{"formula": "diamond cubic Si", "sg": "Fd3̄m, no. 227", "case": "complex formed by a substitutional Se atom and an interstitial Ni atom (Se(Si)–Niᵢ), charge 0, atom: Ni with 6 Si at 2.26 to 2.43 Å, part of the defect", "xc": "r²SCAN ΔSCF", "remark": "such values missed their lab check, which had only other elements; one k-point can split like atoms by about 0.3 eV", "Ni 2p BE shift referenced to the Ni_i defect with charge 0 [eV]": 0.00, "initial-state term of ΔEB(Ni 2p) (reference: interstitial Ni, defect charge 0) [eV]": 0.14, "final-state contribution to the Ni 2p core-level shift relative to interstitial Ni in charge state 0 [eV]": -0.14}